DFT results

Task: estimate the DD-r²SCAN result for the (F_O–Si_Hf) defect complex in monoclinic HfO2 (lowest formation energy configuration for each q) (remark: not checked against measurements).
Answer: lowest principal value of the elastic dipole (positive if it expands the crystal) (charge -1, Fermi level at the valence band top) 5.6 eV, middle principal value of the elastic dipole (positive if it expands the crystal) (charge -1, Fermi level at the valence band top) 11.4 eV and highest principal value of the elastic dipole (positive if it expands the crystal) (charge -1, Fermi level at the valence band top) 16.1 eV

Task: estimate the r2SCAN result for the (S_N–V_N) defect complex in beta-Si3N4 (at the global minimum of its migration energy profile) (remark: a rival form or path lies close; not checked against measurements).
Answer: lowest principal value of the elastic dipole (positive if it expands the crystal) (charge +2, Fermi level at the valence band top) 11.4 eV, middle principal value of the elastic dipole (positive if it expands the crystal) (charge +2, Fermi level at the valence band top) 13.3 eV and highest principal value of the elastic dipole (positive if it expands the crystal) (charge +2, Fermi level at the valence band top) 22.9 eV

Task: estimate the HSE06 result for S_O in baddeleyite (ZrO2) (lowest formation energy configuration for each q) (remark: the supercell may bias an open shell's anisotropy; not checked against measurements).
Answer: lowest principal value of the elastic dipole (positive if it expands the crystal) (charge -1, Fermi level at the valence band top) -1.0 eV, middle principal value of the elastic dipole (positive if it expands the crystal) (charge -1, Fermi level at the valence band top) 10.5 eV and highest principal value of the elastic dipole (positive if it expands the crystal) (charge -1, Fermi level at the valence band top) 22.0 eV

Q: What does HSE06 give for Sc_Si in diamond cubic Si in Fd-3m, #227 (lowest formation energy configuration for each q)?
A: The lowest principal value of the elastic dipole (positive if it expands the crystal) (charge +1, Fermi level at the valence band top) is -10.3 eV, the middle principal value of the elastic dipole (positive if it expands the crystal) (charge +1, Fermi level at the valence band top) is 9.5 eV and the highest principal value of the elastic dipole (positive if it expands the crystal) (charge +1, Fermi level at the valence band top) is 9.5 eV.